hexagonal Al1 Ga1 In2 S6 (P-6m2) by GW (G0W0@PBE) => calculated band gap 1.24 eV